Relaxed structures from a DFT study of Bi on Ge's site next to C on Ge's site in Ge (Fd-3m)

They can include metastable forms and reference structures, such as a clean host or a free molecule. Learned potentials proposed many of the starting structures, and made any amorphous part.

A periodic cell (BiCGe254, charge +1), relaxed in r2SCAN:
256
Lattice="-11.352 11.352 11.352 11.352 -11.352 11.352 11.352 11.352 -11.352" pbc="T T T"
Ge 9.934 12.759 -9.935
Ge 11.357 11.344 -8.514
Ge 7.183 12.629 -7.183
Ge 9.956 9.903 -7.101
Ge 5.678 8.504 -5.679
Ge 11.365 8.496 -5.674
Ge 8.549 11.302 -5.659
Bi 5.516 14.03 -5.516
Ge 12.757 4.267 -4.256
Ge 4.252 7.096 -4.253
Ge 9.899 7.123 -4.259
Ge 15.607 7.094 -4.258
Ge 7.007 9.995 -4.263
C 4.135 12.649 -4.135
Ge 5.448 11.501 -2.987
Ge 2.986 13.963 -2.987
Ge 2.838 2.837 -2.838
Ge 14.181 2.841 -2.841
Ge 5.672 5.675 -2.84
Ge 11.329 5.694 -2.84
Ge 17.026 5.675 -2.84
Ge 2.825 8.5 -2.825
Ge 8.461 8.562 -2.841
Ge 4.225 9.968 -1.454
Ge 1.453 12.739 -1.454
Ge 7.007 12.777 -1.481
Ge 4.262 15.521 -1.481
Ge 1.418 1.417 -1.418
Ge 7.105 1.419 -1.406
Ge 12.768 1.42 -1.42
Ge 4.256 4.255 -1.419
Ge 9.918 4.262 -1.426
Ge 15.603 4.258 -1.424
Ge 1.41 7.082 -1.41
Ge 7.084 7.104 -1.425
Ge 12.761 7.101 -1.423
Ge 9.918 9.94 -1.426
Ge 1.425 18.432 -1.426
Ge 2.837 -0.001 0.001
Ge 8.531 0.002 0.023
Ge -0.001 2.839 0
Ge 5.675 2.838 0.001
Ge 11.334 2.837 -0.013
Ge 17.023 2.834 -0.011
Ge 2.838 5.673 0.002
Ge 8.505 5.683 -0.005
Ge 14.182 5.676 -0.006
Ge -0.004 8.51 0.004
Ge 5.67 8.547 -0.033
Ge 11.34 8.518 -0.004
Ge 2.825 11.339 0.014
Ge 8.461 11.356 -0.048
Ge 0.033 14.185 -0.033
Ge 5.678 14.193 0.011
Ge 2.841 16.976 -0.048
Ge 0.004 19.855 -0.004
Ge 7.099 -1.411 1.434
Ge 12.777 -1.412 1.434
Ge 4.257 1.418 1.42
Ge 15.609 1.42 1.413
Ge 1.42 4.253 1.422
Ge 7.092 4.26 1.416
Ge 12.74 4.264 1.395
Ge 18.441 4.252 1.406
Ge -1.423 7.092 1.422
Ge 4.254 7.115 1.399
Ge 9.923 7.1 1.414
Ge 15.596 7.097 1.417
Ge 1.41 9.924 1.432
Ge 7.084 9.939 1.411
Ge 12.761 9.937 1.414
Ge -1.399 12.768 1.399
Ge 4.252 12.767 1.418
Ge 9.899 12.773 1.391
Ge 1.425 15.599 1.411
Ge -1.415 18.437 1.414
Ge 4.258 18.414 1.391
Ge 1.422 21.275 1.414
Ge 9.961 1.421 1.452
Ge 8.521 -2.833 2.846
Ge 5.674 0.003 2.844
Ge 17.01 -0.05 2.803
Ge 2.839 2.837 2.839
Ge 8.511 2.839 2.838
Ge 14.139 2.821 2.803
Ge -2.832 2.856 2.831
Ge 0.002 5.677 2.837
Ge 5.674 5.689 2.825
Ge 11.338 5.68 2.835
Ge -2.837 8.516 2.837
Ge 2.838 8.512 2.841
Ge 8.505 8.519 2.831
Ge 14.182 8.52 2.838
Ge -0.002 11.352 2.841
Ge 5.672 11.354 2.839
Ge 11.329 11.354 2.82
Ge -2.825 14.189 2.825
Ge 2.839 14.187 2.839
Ge 0.005 17.02 2.831
Ge 2.839 19.843 2.82
Ge -2.835 19.853 2.835
Ge 14.193 -2.789 2.89
Ge 11.4 0.004 2.89
Ge 4.256 -1.432 4.247
Ge 4.257 4.265 4.25
Ge 15.467 4.346 4.169
Ge -4.25 12.772 4.25
Ge 7.098 -4.254 4.259
Ge 12.777 -4.248 4.268
Ge 9.941 -1.413 4.268
Ge 15.614 -1.357 4.345
Ge 1.424 1.413 4.256
Ge 7.093 1.421 4.26
Ge 12.832 1.425 4.345
Ge -1.407 4.252 4.263
Ge 9.924 4.26 4.255
Ge -4.263 7.108 4.263
Ge 1.42 7.092 4.261
Ge 7.092 7.098 4.254
Ge 12.74 7.119 4.251
Ge -1.422 9.934 4.261
Ge 4.256 9.933 4.259
Ge 9.918 9.941 4.252
Ge 1.419 12.771 4.259
Ge 7.091 12.773 4.258
Ge -1.416 15.607 4.254
Ge 4.258 15.606 4.258
Ge -4.255 18.438 4.255
Ge 1.426 18.433 4.252
Ge 8.527 -5.663 5.678
Ge 14.191 -5.677 5.68
Ge 5.675 -2.839 5.676
Ge 11.385 -2.805 5.682
Ge 2.84 -0.008 5.673
Ge 8.513 0.002 5.68
Ge 0.011 2.834 5.681
Ge 5.674 2.842 5.672
Ge 11.341 2.841 5.673
Ge -2.832 5.683 5.658
Ge 2.839 5.675 5.677
Ge 8.511 5.676 5.675
Ge 14.139 5.711 5.693
Ge -5.681 8.525 5.681
Ge -0.001 8.514 5.675
Ge 5.675 8.513 5.677
Ge 11.334 8.527 5.677
Ge -2.839 11.354 5.677
Ge 2.838 11.352 5.677
Ge 8.507 11.355 5.677
Ge -5.672 14.188 5.672
Ge -0.002 14.19 5.677
Ge 5.68 14.194 5.678
Ge -2.838 17.025 5.675
Ge 2.84 17.022 5.677
Ge 14.338 0.149 5.903
Ge 7.102 -7.087 7.094
Ge 12.771 -7.097 7.095
Ge 9.953 -4.237 7.098
Ge 1.419 -1.421 7.094
Ge 7.092 -1.419 7.095
Ge 12.805 -1.384 7.127
Ge -1.413 1.42 7.095
Ge 4.256 1.421 7.093
Ge 9.933 1.415 7.099
Ge 12.832 4.169 7.089
Ge 1.424 4.258 7.101
Ge 7.093 4.254 7.093
Ge -7.095 7.101 7.095
Ge -1.418 7.097 7.107
Ge 4.257 7.094 7.097
Ge 9.961 7.062 7.093
Ge -4.256 9.939 7.101
Ge 1.418 9.933 7.098
Ge 7.105 9.92 7.096
Ge -7.094 12.771 7.094
Ge -1.42 12.772 7.097
Ge 4.258 12.773 7.095
Ge 9.932 12.77 7.094
Ge -4.261 15.608 7.093
Ge -4.169 4.346 7.237
Ge 11.349 -5.679 8.514
Ge 2.837 -2.839 8.514
Ge 8.51 -2.84 8.514
Ge 0.001 -0.002 8.516
Ge 5.675 0 8.514
Ge 11.338 -0.013 8.527
Ge 2.84 2.841 8.522
Ge 8.513 2.835 8.512
Ge 11.4 5.624 8.511
Ge 0.005 5.676 8.522
Ge 5.674 5.67 8.511
Ge -8.517 8.515 8.516
Ge -2.838 8.52 8.522
Ge 2.837 8.513 8.515
Ge 8.531 8.491 8.512
Ge 5.679 11.344 8.511
Ge -5.673 11.355 8.522
Ge -0.001 11.352 8.515
Ge -2.845 14.189 8.511
Ge 8.513 14.189 8.512
Ge -2.803 2.821 8.564
Ge -5.693 5.711 8.564
Ge 9.93 -7.099 9.932
Ge 7.091 -4.26 9.932
Ge 4.254 -1.419 9.934
Ge 9.919 -1.428 9.942
Ge 1.419 1.42 9.935
Ge 7.092 1.419 9.933
Ge 9.941 4.247 9.927
Ge 4.256 4.267 9.946
Ge 1.422 7.101 9.943
Ge 7.099 7.081 9.925
Ge -7.094 9.934 9.935
Ge -1.414 9.937 9.943
Ge 4.258 9.931 9.932
Ge 9.938 9.923 9.929
Ge 7.096 12.765 9.928
Ge -1.395 4.264 9.964
Ge -4.251 7.119 9.964
Ge 8.515 -5.675 11.35
Ge 8.521 5.668 11.347
Ge 5.674 8.496 11.339
Ge 8.514 11.344 11.346
Ge 5.676 -2.838 11.352
Ge 2.837 0 11.353
Ge 8.51 0 11.354
Ge 0.013 2.837 11.37
Ge 5.675 2.838 11.353
Ge -2.835 5.68 11.365
Ge 2.839 5.694 11.375
Ge -5.678 8.527 11.37
Ge 0.004 8.518 11.363
Ge 2.835 11.35 11.351
Ge 7.101 9.903 12.747
Ge 7.091 -1.418 12.774
Ge 4.255 1.42 12.772
Ge -4.255 4.26 12.78
Ge 1.426 4.262 12.786
Ge 7.098 4.255 12.768
Ge -1.415 7.1 12.781
Ge 4.258 7.123 12.804
Ge 5.694 -5.669 14.183
Ge 5.674 0.002 14.191
Ge -2.838 2.839 14.193
Ge 2.84 2.837 14.196
Ge -5.675 5.676 14.193
Ge 0.005 5.683 14.198
Ge 5.677 5.673 14.19
Ge 4.251 -1.413 15.608
Ge 1.405 1.419 15.599
Ge -1.416 4.26 15.611
Ge 4.258 4.256 15.612
Ge 2.829 0.003 17.025
Ge -0.002 2.838 17.028
Ge 1.416 -1.418 18.446
Ge -0.001 -0.001 19.866

A periodic cell (BiCGe254, net moment 1 μB), relaxed in r2SCAN:
256
Lattice="-11.352 11.352 11.352 11.352 -11.352 11.352 11.352 11.352 -11.352" pbc="T T T"
Ge 12.791 9.91 -9.911
Ge 8.522 8.525 -8.52
Ge 7.155 12.781 -7.155
Ge 7.101 7.103 -7.101
Ge 9.939 9.945 -7.107
Ge 8.513 5.679 -5.678
Ge 5.682 8.517 -5.678
Ge 11.353 8.52 -5.682
Ge 8.522 11.359 -5.687
Ge 5.712 14.19 -5.709
Ge 7.094 4.258 -4.256
Ge 12.769 4.253 -4.254
Ge 4.264 7.097 -4.258
Ge 9.932 7.099 -4.261
Ge 15.6 7.097 -4.259
Ge 7.101 9.94 -4.264
Ge 4.281 12.773 -4.278
Ge 12.768 9.928 -4.248
Ge 8.513 2.84 -2.835
Ge 5.68 5.677 -2.838
Ge 11.351 5.678 -2.84
Ge 17.01 5.677 -2.839
Ge 2.857 8.526 -2.836
Ge 8.514 8.517 -2.84
Ge 14.185 8.513 -2.831
Ge 5.686 11.357 -2.841
Ge 11.348 11.353 -2.835
Ge 2.851 14.188 -2.85
Ge 2.756 2.844 -2.733
Ge 7.093 1.42 -1.416
Ge 4.262 4.257 -1.419
Ge 9.933 4.26 -1.421
Ge 15.603 4.253 -1.415
Ge 1.441 7.108 -1.421
Ge 7.094 7.095 -1.419
Ge 12.769 7.093 -1.414
Ge 4.268 9.94 -1.419
Ge 9.931 9.931 -1.417
Ge 1.426 12.771 -1.423
Ge 7.099 12.772 -1.418
Ge 4.258 15.607 -1.419
Ge 1.416 18.448 -1.416
Ge 1.305 1.532 -1.14
Ge 2.836 0.001 0.038
Ge 8.516 0.001 -0.002
Ge 14.192 -0.001 0
Ge 19.969 0.081 -0.006
Ge 5.673 2.832 0.007
Ge 11.353 2.842 -0.004
Ge 17.033 2.84 -0.002
Ge 2.756 5.572 -0.006
Ge 8.513 5.673 -0.001
Ge 14.188 5.676 0.007
Ge 5.641 8.477 0
Ge 11.35 8.513 0.004
Ge 2.838 11.349 0
Ge 8.501 11.338 0.003
Ge 5.676 14.187 0
Ge 2.836 17.025 -0.002
Ge 0.005 19.868 0.007
C 0.255 2.581 0.257
Ge -1.142 1.532 1.306
Ge 1.305 3.979 1.306
Ge 12.773 -1.418 1.419
Ge 18.507 -1.358 1.409
Ge 4.278 1.398 1.441
Ge 9.933 1.425 1.414
Ge 15.613 1.422 1.417
Ge 7.093 4.255 1.418
Ge 12.769 4.261 1.428
Ge 18.433 4.259 1.443
Ge 4.195 7.034 1.409
Ge -1.423 7.108 1.443
Ge 9.932 7.09 1.419
Ge 1.415 9.928 1.417
Ge 7.073 9.908 1.418
Ge -1.424 12.771 1.428
Ge 4.255 12.768 1.419
Ge 9.928 12.762 1.419
Ge 1.412 15.608 1.414
Ge 7.096 15.605 1.419
Ge -1.418 18.448 1.418
Ge 4.261 18.439 1.417
Ge 14.198 -2.834 2.837
Ge 0.036 0.001 2.837
Ge 11.353 0.008 2.83
Ge 17.044 0.009 2.829
Ge -2.735 2.845 2.758
Ge 2.836 2.8 2.838
Ge 8.516 2.84 2.837
Ge 14.192 2.839 2.84
Ge -0.008 5.572 2.758
Ge 5.663 5.667 2.832
Ge 2.828 8.496 2.829
Ge 8.509 8.503 2.834
Ge -0.002 11.349 2.84
Ge 5.67 11.343 2.837
Ge 11.35 11.351 2.842
Ge 2.829 14.188 2.83
Ge 8.512 14.184 2.838
Ge -0.004 17.025 2.837
Ge 5.676 17.022 2.835
Ge 5.697 -0.013 2.852
Ge 11.353 5.688 2.853
Ge 17.015 5.675 2.859
Ge -2.838 8.526 2.859
Ge -2.851 14.188 2.853
Ge 2.85 19.844 2.852
Ge 9.934 -1.407 4.246
Ge 4.243 4.25 4.245
Ge 1.407 7.034 4.197
Ge 4.244 15.607 4.246
Ge 12.777 -4.256 4.257
Ge 4.262 -1.425 4.264
Ge 15.622 -1.413 4.252
Ge 1.439 1.398 4.28
Ge 7.102 1.421 4.262
Ge 12.773 1.419 4.257
Ge -1.421 4.257 4.264
Ge 9.933 4.258 4.259
Ge 15.6 4.258 4.27
Ge -4.26 7.097 4.266
Ge 7.086 7.088 4.251
Ge 12.768 7.116 4.283
Ge -1.421 9.94 4.27
Ge 4.25 9.919 4.252
Ge 9.931 9.921 4.25
Ge -4.279 12.773 4.283
Ge 1.418 12.768 4.257
Ge 7.093 12.764 4.257
Ge -1.421 15.607 4.259
Ge 1.416 18.439 4.262
Ge -0.001 8.477 5.643
Ge 5.679 -2.842 5.68
Ge 11.356 -2.821 5.66
Ge 2.85 -0.013 5.699
Ge 8.519 0.003 5.678
Ge 14.198 0.002 5.672
Ge 0.005 2.832 5.674
Ge 5.668 2.836 5.67
Ge 11.354 2.839 5.677
Ge -2.84 5.677 5.682
Ge 2.83 5.667 5.665
Ge 8.51 5.675 5.674
Ge 14.184 5.68 5.688
Ge -5.68 8.517 5.684
Ge 5.672 8.507 5.674
Ge 11.351 8.548 5.714
Ge 2.835 11.343 5.672
Ge 8.514 11.332 5.665
Ge -2.843 11.357 5.688
Ge -5.711 14.19 5.714
Ge -0.002 14.187 5.677
Ge 5.658 14.185 5.66
Ge 2.833 17.022 5.678
Ge 9.912 -4.226 7.065
Ge 7.092 -1.411 7.093
Ge 12.777 -1.419 7.095
Ge -1.418 1.42 7.095
Ge 4.261 1.421 7.104
Ge 9.936 1.42 7.098
Ge -4.258 4.258 7.096
Ge 1.416 4.255 7.095
Ge 7.09 4.256 7.091
Ge 12.769 4.257 7.101
Ge -7.103 7.103 7.103
Ge -1.421 7.095 7.096
Ge 4.249 7.088 7.087
Ge 9.931 7.095 7.096
Ge -4.266 9.939 7.103
Ge 1.416 9.908 7.074
Ge 7.092 9.925 7.094
Ge 9.929 12.747 7.083
Ge -1.42 12.772 7.101
Ge 4.255 12.764 7.095
Ge 7.063 15.629 7.065
Ge -7.157 12.781 7.157
Ge 11.42 -5.581 8.42
Ge 8.418 14.12 8.42
Ge 8.511 -2.821 8.513
Ge 5.676 0.003 8.521
Ge 11.357 0.001 8.514
Ge -2.837 2.84 8.515
Ge 2.836 2.84 8.517
Ge 8.51 2.837 8.512
Ge -5.68 5.679 8.515
Ge -0.003 5.673 8.515
Ge 5.672 5.675 8.512
Ge 11.349 5.676 8.517
Ge -8.522 8.525 8.523
Ge -2.842 8.517 8.515
Ge 2.832 8.503 8.511
Ge 8.512 8.509 8.514
Ge 0.001 11.338 8.502
Ge 5.663 11.332 8.515
Ge -5.689 11.359 8.523
Ge 2.836 14.184 8.514
Ge 7.063 -4.226 9.913
Ge 4.244 -1.407 9.935
Ge 9.936 -1.414 9.937
Ge 1.412 1.425 9.935
Ge 7.096 1.42 9.938
Ge -1.423 4.26 9.935
Ge 4.258 4.258 9.935
Ge 9.929 4.256 9.931
Ge -4.262 7.099 9.934
Ge 1.417 7.09 9.934
Ge 7.094 7.095 9.933
Ge -7.108 9.945 9.941
Ge -1.419 9.931 9.933
Ge 4.249 9.921 9.933
Ge 9.931 9.926 9.933
Ge 7.081 12.747 9.931
Ge 1.417 12.762 9.929
Bi 10.119 -7.281 10.121
Ge 11.347 2.836 11.348
Ge 8.418 -5.581 11.422
Ge 5.658 -2.821 11.358
Ge 11.348 -2.845 11.35
Ge 2.829 0.008 11.355
Ge 8.512 0.001 11.359
Ge -0.005 2.842 11.355
Ge 5.676 2.839 11.356
Ge -2.842 5.679 11.353
Ge 2.851 5.688 11.355
Ge 8.515 5.676 11.351
Ge -5.684 8.52 11.354
Ge 0.002 8.513 11.352
Ge 5.712 8.548 11.352
Ge 4.255 -4.256 12.779
Ge 1.418 -1.418 12.775
Ge 7.093 -1.419 12.779
Ge 4.255 1.419 12.775
Ge 1.426 4.261 12.771
Ge 7.099 4.257 12.771
Ge -1.416 7.093 12.771
Ge 4.281 7.116 12.77
Ge -4.25 9.928 12.769
Ge 2.835 -2.834 14.2
Ge 5.67 0.001 14.2
Ge 2.838 2.839 14.194
Ge 0.005 5.676 14.19
Ge 5.686 5.68 14.186
Ge -2.833 8.513 14.187
Ge 4.25 -1.413 15.623
Ge 1.415 1.422 15.615
Ge -1.416 4.253 15.605
Ge 4.268 4.258 15.602
Ge -4.26 7.097 15.601
Ge 2.828 0.009 17.046
Ge -0.004 2.84 17.035
Ge -2.841 5.677 17.012
Ge 2.857 5.675 17.017
Ge 1.441 4.259 18.435
Ge 1.407 -1.358 18.509
Ge -0.008 0.081 19.97

A periodic cell (BiCGe254, charge -1), relaxed in r2SCAN:
256
Lattice="-11.352 11.352 11.352 11.352 -11.352 11.352 11.352 11.352 -11.352" pbc="T T T"
Ge 8.521 8.527 -8.519
Ge 7.163 12.786 -7.164
Ge 7.1 7.103 -7.102
Ge 9.94 9.931 -7.092
Ge 8.513 5.678 -5.678
Ge 5.681 8.516 -5.677
Ge 11.351 8.51 -5.672
Ge 8.52 11.357 -5.688
Ge 5.716 14.188 -5.712
Ge 7.093 4.257 -4.256
Ge 4.262 7.096 -4.257
Ge 9.932 7.092 -4.253
Ge 15.596 7.098 -4.26
Ge 7.1 9.94 -4.265
Ge 4.282 12.772 -4.28
Ge 12.767 9.927 -4.246
Ge 2.852 14.187 -2.851
Ge 8.512 2.839 -2.835
Ge 5.679 5.675 -2.836
Ge 11.352 5.674 -2.835
Ge 17.008 5.682 -2.843
Ge 2.852 8.518 -2.833
Ge 8.513 8.517 -2.84
Ge 14.184 8.514 -2.83
Ge 5.683 11.354 -2.839
Ge 11.347 11.354 -2.835
Ge 2.74 2.844 -2.721
Ge 7.09 1.42 -1.416
Ge 4.258 4.257 -1.419
Ge 9.932 4.257 -1.419
Ge 15.607 4.254 -1.415
Ge 7.093 7.094 -1.419
Ge 12.77 7.092 -1.412
Ge 4.265 9.936 -1.419
Ge 9.931 9.931 -1.416
Ge 1.426 12.77 -1.424
Ge 7.098 12.77 -1.419
Ge 4.257 15.607 -1.419
Ge 1.416 18.451 -1.416
Ge 1.318 1.519 -1.096
Ge 2.853 -0.017 0.036
Ge 8.515 0.002 -0.003
Ge 14.195 0 -0.001
Ge 19.981 0.096 -0.005
Ge 5.669 2.831 0.008
Ge 11.355 2.843 -0.004
Ge 17.042 2.843 -0.004
Ge 2.74 5.559 -0.005
Ge 8.512 5.673 0
Ge 14.191 5.677 0.007
Ge 5.638 8.472 0.003
Ge 11.35 8.513 0.005
Ge 2.837 11.346 -0.001
Ge 8.499 11.337 0.004
Ge 5.675 14.186 0
Ge 2.835 17.025 -0.003
Ge 0.006 19.872 0.008
C 0.354 2.482 0.356
Ge -1.097 1.519 1.319
Ge 1.317 3.934 1.319
Ge 1.443 -1.44 1.445
Ge 12.775 -1.417 1.418
Ge 18.515 -1.35 1.405
Ge 4.277 1.394 1.445
Ge 9.933 1.427 1.412
Ge 15.617 1.425 1.414
Ge 7.09 4.255 1.418
Ge 12.771 4.263 1.428
Ge 4.187 7.026 1.404
Ge 9.931 7.091 1.42
Ge 1.412 9.923 1.414
Ge 7.07 9.906 1.418
Ge -1.426 12.77 1.428
Ge 4.254 12.766 1.418
Ge 9.926 12.762 1.42
Ge 1.41 15.607 1.412
Ge 7.097 15.603 1.42
Ge 4.262 18.437 1.416
Ge -1.418 18.451 1.418
Ge -2.723 2.844 2.742
Ge -0.007 5.559 2.742
Ge 14.198 -2.833 2.838
Ge 11.353 0.012 2.827
Ge 17.048 0.011 2.827
Ge 8.515 2.842 2.836
Ge 14.195 2.839 2.839
Ge 5.662 5.668 2.833
Ge 2.825 8.493 2.827
Ge 8.511 8.506 2.837
Ge -0.003 11.346 2.839
Ge 5.67 11.342 2.838
Ge 11.349 11.352 2.845
Ge 2.825 14.188 2.827
Ge 8.512 14.183 2.84
Ge -0.005 17.025 2.837
Ge 5.674 17.021 2.834
Ge 0.034 -0.017 2.855
Ge 5.699 -0.013 2.852
Ge 2.853 2.803 2.855
Ge 11.354 5.689 2.854
Ge 17.022 5.672 2.854
Ge -2.835 8.518 2.854
Ge -2.852 14.187 2.854
Ge 2.85 19.841 2.852
Ge 9.935 -1.401 4.24
Ge 1.403 7.026 4.188
Ge 4.238 15.606 4.24
Ge 12.778 -4.256 4.26
Ge 4.262 -1.425 4.264
Ge 15.624 -1.412 4.25
Ge 1.443 1.394 4.279
Ge 7.104 1.422 4.263
Ge 12.775 1.42 4.256
Ge 4.258 4.249 4.26
Ge -1.421 4.257 4.26
Ge 9.934 4.258 4.259
Ge 15.605 4.258 4.267
Ge -4.259 7.096 4.264
Ge 7.086 7.089 4.25
Ge 12.768 7.118 4.284
Ge -1.421 9.936 4.267
Ge 4.248 9.917 4.25
Ge 9.931 9.924 4.255
Ge -4.281 12.772 4.284
Ge 1.417 12.766 4.256
Ge 7.092 12.763 4.26
Ge -1.421 15.607 4.259
Ge 1.415 18.437 4.263
Ge 0.001 8.472 5.64
Ge 5.678 -2.841 5.68
Ge 11.353 -2.813 5.652
Ge 2.85 -0.013 5.701
Ge 8.52 0.005 5.676
Ge 14.198 0.001 5.672
Ge 0.006 2.831 5.67
Ge 5.679 2.838 5.68
Ge 11.355 2.839 5.677
Ge -2.838 5.675 5.68
Ge 2.831 5.668 5.664
Ge 8.511 5.676 5.674
Ge 14.187 5.678 5.685
Ge -5.679 8.516 5.683
Ge 5.673 8.508 5.675
Ge 11.353 8.551 5.718
Ge 2.836 11.343 5.672
Ge 8.517 11.337 5.672
Ge -2.841 11.354 5.685
Ge -5.714 14.188 5.718
Ge -0.002 14.186 5.677
Ge 5.65 14.188 5.652
Ge 2.832 17.021 5.676
Ge 12.779 -7.08 7.095
Ge 9.911 -4.214 7.053
Ge 7.091 -1.407 7.092
Ge 12.778 -1.421 7.094
Ge -1.418 1.42 7.092
Ge 4.262 1.422 7.106
Ge 9.938 1.419 7.099
Ge -4.258 4.257 7.095
Ge 1.416 4.255 7.092
Ge 7.097 4.257 7.098
Ge 12.77 4.257 7.1
Ge -7.104 7.103 7.102
Ge -1.421 7.094 7.095
Ge 4.248 7.089 7.087
Ge 9.931 7.096 7.096
Ge -4.266 9.94 7.102
Ge 1.416 9.906 7.072
Ge 7.093 9.927 7.095
Ge -1.421 12.77 7.1
Ge 4.258 12.763 7.094
Ge 9.917 12.762 7.095
Ge 1.418 15.603 7.099
Ge 7.051 15.63 7.053
Ge -7.165 12.786 7.165
Ge 11.38 -5.579 8.417
Ge 8.416 14.161 8.418
Ge 8.507 -2.82 8.509
Ge 5.674 0.005 8.522
Ge 11.357 -0.002 8.514
Ge -2.836 2.839 8.514
Ge 2.835 2.842 8.517
Ge 8.515 2.837 8.517
Ge -5.68 5.678 8.515
Ge -0.002 5.673 8.514
Ge 5.672 5.676 8.512
Ge 11.35 5.677 8.517
Ge -8.52 8.527 8.522
Ge -2.841 8.517 8.515
Ge 2.835 8.506 8.513
Ge 8.514 8.51 8.516
Ge 0.002 11.337 8.501
Ge 5.671 11.337 8.519
Ge -5.69 11.357 8.522
Ge 2.839 14.183 8.514
Ge 12.779 -4.257 9.918
Ge 7.051 -4.214 9.913
Ge 4.238 -1.401 9.937
Ge 9.935 -1.418 9.937
Ge 1.41 1.427 9.935
Ge 7.097 1.419 9.94
Ge -1.42 4.257 9.934
Ge 4.257 4.258 9.936
Ge 9.932 4.256 9.933
Ge -4.255 7.092 9.934
Ge 1.418 7.091 9.933
Ge 7.094 7.096 9.933
Ge -7.094 9.931 9.942
Ge -1.418 9.931 9.933
Ge 4.253 9.924 9.933
Ge 9.931 9.931 9.933
Ge 1.419 12.762 9.928
Ge 7.094 12.762 9.919
Bi 10.136 -7.299 10.138
Ge 11.346 -2.853 11.348
Ge 11.346 2.834 11.348
Ge 8.415 -5.579 11.382
Ge 5.65 -2.813 11.355
Ge 2.825 0.012 11.355
Ge 8.512 -0.002 11.359
Ge -0.006 2.843 11.356
Ge 5.675 2.839 11.357
Ge -2.837 5.674 11.354
Ge 2.852 5.689 11.355
Ge 8.516 5.677 11.352
Ge -5.673 8.51 11.353
Ge 0.003 8.513 11.352
Ge 5.716 8.551 11.355
Ge 7.094 -7.08 12.781
Ge 4.258 -4.256 12.78
Ge 9.916 -4.257 12.781
Ge 1.417 -1.417 12.776
Ge 7.092 -1.421 12.78
Ge 4.254 1.42 12.776
Ge 1.426 4.263 12.772
Ge 7.098 4.257 12.772
Ge -1.414 7.092 12.772
Ge 4.282 7.118 12.77
Ge -4.248 9.927 12.768
Ge 2.836 -2.833 14.2
Ge 5.67 0 14.2
Ge 2.837 2.839 14.196
Ge 0.005 5.677 14.192
Ge 5.683 5.678 14.189
Ge -2.832 8.514 14.186
Ge 4.248 -1.412 15.626
Ge 1.412 1.425 15.619
Ge -1.417 4.254 15.608
Ge 4.265 4.258 15.607
Ge -4.261 7.098 15.598
Ge 2.825 0.011 17.05
Ge -0.006 2.843 17.043
Ge -2.845 5.682 17.01
Ge 2.852 5.672 17.024
Ge 1.403 -1.35 18.517
Ge -0.007 0.096 19.983
